Simulation summary

formula & symmetry & system & functional & remark & workfunction [eV] \\
\hline
Ba6O5F & #12 & (010)-oriented surface, 17.4 Å thick & vdW-DF3-opt2 & - & 2.6 \\
TiRuIrAl & - & (110) surface slab, ~11 Å thick, outermost Al replaced by Ga & HSE06 hybrid DFT & doubtful: this k-mesh is coarse for a metal & 4.4 \\
VPd5Au2 & #139 & (100)-oriented surface, 9.8 Å thick & HSE06 hybrid DFT & doubtful & 4.9 \\
LaRhSb2 & #129 & (101)-oriented surface, 12.0 Å thick & r2SCAN+D3(BJ) & - & 4.1 \\
Zn6InGa8 & #148 & (0001)-oriented surface, 9.4 Å thick & DFT-LDA & - & 4.2 \\
TaV5W6 & #71 & (001)-oriented surface, 19.6 Å thick & HSE06 hybrid DFT & - & 5.0 \\
La2Rh2Pd & P4/mbm & (101) surface, 3.4 Å film & r2SCAN meta-GGA & - & 2.5 \\
Zr4Zn2S & #12 & (100)-oriented surface, 4.4 Å thick & HSE06 hybrid DFT & - & 3.5 \\
InSn & #141 & (110)-oriented surface, 8.6 Å thick & r2SCAN meta-GGA & - & 3.9 \\
SbGaSe2Te & - & I replacing Se (2-fold site) in a sheet, 1 in every 8 substituted & DFT-LDA & doubtful & 5.2 \\
VNb2TaO8 & #44 & (010)-oriented surface, 10.2 Å thick & HSE06 hybrid DFT & not the ground state & 4.1 \\
ordered Hf0.8Ti0.2N & #87 & (001)-oriented surface, 8.9 Å thick & DFT (PBEsol) & - & 2.3 \\
Mg4Ag3Ge & #166 & (11-20)-oriented surface, 7.0 Å thick & HSE06 hybrid DFT & doubtful & 3.9 \\
SnSb3Te6 & - & Cl replacing Te (site 3 of 6) in a sheet, 1 in every 12 substituted & vdW-DF-cx & doubtful & 4.8 \\
Sr2Pd4As3 & #119 & (100)-oriented surface, 8.5 Å thick & r2SCAN meta-GGA & - & 3.9 \\
RhPt8Al2 & C2/m & (100) surface, 13.3 Å film & HLE17 & - & 5.6 \\
Pt5Al & #123 & (110)-oriented surface, 3.9 Å thick & DFT (PBEsol) & - & 5.5 \\
Sc3RuPt2 & #164 & (10-10)-oriented surface, 15.8 Å thick & HSE06 hybrid DFT & - & 3.5 \\
Ta5W4Zn & #123 & (101)-oriented surface, 12.7 Å thick & r2SCAN meta-GGA & - & 3.9 \\
Zr4TaN4 & #87 & (001)-oriented surface, 6.9 Å thick & r2SCAN+SOC & - & 3.0 \\
Tl2HgGeTe4 & #121 & (001)-oriented surface, 10.5 Å thick & DFT (PBEsol) & - & 4.9 \\
NiFe & #129 & (100)-oriented surface, 6.1 Å thick & DFT (PBEsol) & - & 4.4 \\
Sc4Ir2Si & R-3m & (11-20) surface, 11.3 Å film & vdW-DF-cx & - & 3.1 \\
rock salt plutonium monoantimonide & - & (110)-oriented surface, 10.9 Å thick & r2SCAN meta-GGA & doubtful: the cell isn't fully relaxed & 3.8 \\